Computed values

1. rhombohedral intermetallic YCu8In3 (#160): r²SCAN superconducting transition temperature for μ* = 0.10 0.00 K, superconducting transition temperature for μ* = 0.16 0.00 K
2. tetragonal intermetallic NbPd6Zn (#123): r²SCAN superconducting transition temperature for μ* = 0.10 0.00 K, superconducting transition temperature for μ* = 0.16 0.00 K
3. Nb7As4 (C2/m): GGA-PBEsol superconducting transition temperature for μ* = 0.10 3.9 K, superconducting transition temperature for μ* = 0.16 1.6 K
4. tetragonal YCo2Si2 (yttrium cobalt silicide) (#139): r²SCAN superconducting transition temperature for μ* = 0.10 0.00 K, superconducting transition temperature for μ* = 0.16 0.00 K
5. LaPdIn4 (Cmcm): r²SCAN superconducting transition temperature for μ* = 0.10 0.21 K, superconducting transition temperature for μ* = 0.16 0.00 K
6. rhombohedral CaYS2 (calcium yttrium sulfide) (#166): r²SCAN superconducting transition temperature for μ* = 0.10 0.28 K, superconducting transition temperature for μ* = 0.16 0.00 K
7. Ti4As3 (I-43d): r²SCAN superconducting transition temperature for μ* = 0.10 9.8 K, superconducting transition temperature for μ* = 0.16 5.6 K
8. Co2AlSi2 (P-3m1): r²SCAN superconducting transition temperature for μ* = 0.10 0.00 K, superconducting transition temperature for μ* = 0.16 0.00 K
9. cubic Ba3Nb4O12 (barium niobium oxide) (#229): r²SCAN superconducting transition temperature for μ* = 0.10 0.00 K, superconducting transition temperature for μ* = 0.16 0.00 K
10. tetragonal intermetallic TiCoGa5 (#123): r²SCAN superconducting transition temperature for μ* = 0.10 0.88 K, superconducting transition temperature for μ* = 0.16 0.13 K
11. C40 niobium disilicide (#180): r²SCAN superconducting transition temperature for μ* = 0.10 0.67 K, superconducting transition temperature for μ* = 0.16 0.00 K
12. orthorhombic intermetallic LaRhIr (#74): r²SCAN superconducting transition temperature for μ* = 0.10 0.00 K, superconducting transition temperature for μ* = 0.16 0.00 K
13. ZrPd2Si2 (I4/mmm): r²SCAN superconducting transition temperature for μ* = 0.10 2.2 K, superconducting transition temperature for μ* = 0.16 0.78 K
14. hexagonal Zr3O (zirconium oxide) (#182): r²SCAN superconducting transition temperature for μ* = 0.10 7.8 K, superconducting transition temperature for μ* = 0.16 4.3 K
15. calcium-intercalated graphite (CaC6): r²SCAN superconducting transition temperature for μ* = 0.10 17 K, superconducting transition temperature for μ* = 0.16 9.9 K
16. hexagonal intermetallic ThRh2 (#194): PBEsol + SOC superconducting transition temperature for μ* = 0.10 0.00 K, superconducting transition temperature for μ* = 0.16 0.00 K
17. hexagonal intermetallic Ca2VIr3 (#194): r²SCAN superconducting transition temperature for μ* = 0.10 1.4 K, superconducting transition temperature for μ* = 0.16 0.33 K
18. tetragonal CaRu2As2 (calcium ruthenium arsenide) (#139): r²SCAN superconducting transition temperature for μ* = 0.10 0.00 K, superconducting transition temperature for μ* = 0.16 0.00 K
19. tetragonal Zr4NiP (zirconium nickel phosphide) (#124): r²SCAN superconducting transition temperature for μ* = 0.10 3.6 K, superconducting transition temperature for μ* = 0.16 1.5 K
20. cubic SrRh4As12 (strontium rhodium arsenide) (#204): r²SCAN superconducting transition temperature for μ* = 0.10 6.7 K, superconducting transition temperature for μ* = 0.16 3.5 K
21. CaZn5 (P6/mmm): r²SCAN superconducting transition temperature for μ* = 0.10 0.92 K, superconducting transition temperature for μ* = 0.16 0.18 K
22. La2NiPtP2 (P-6m2): r²SCAN superconducting transition temperature for μ* = 0.10 0.00 K, superconducting transition temperature for μ* = 0.16 0.00 K
23. cubic BaPtSi (barium platinum silicide) (#198): r²SCAN superconducting transition temperature for μ* = 0.10 0.00 K, superconducting transition temperature for μ* = 0.16 0.00 K
24. trigonal intermetallic Pt2In3 (#164): r²SCAN superconducting transition temperature for μ* = 0.10 0.00 K, superconducting transition temperature for μ* = 0.16 0.00 K